Computed values

MeCHO adsorbed on amorphous SiO2 with 4.1 Si-CH3 per nm², molecularly adsorbed at 0.69 per nm² by r²SCAN+rVV10 (remark: one small patch, and a learned potential made the glass; at best metastable, as a reacted form is lower in r2SCAN+rVV10) => closest-contact distance between adsorbate O and surface H atoms not bonded to each other 2.37 Å, largest adsorption-induced change in C-H bond length 0.008 Å, largest adsorption-induced change in C-O bond length 0.005 Å, largest C-C bond length change upon adsorption -0.002 Å